DFT results

formula  symmetry  system  method  calculated minimum direct band gap [eV]  experiment
barium titanium oxide (001)  C2/m  12.1 Å film  HISS+SOC  5.904  bulk BaTiO3 (tetragonal, P4mm): smallest direct gap = 3.13 eV (single crystal, 298 K, from k^2 extrapolation, optical absorption edge)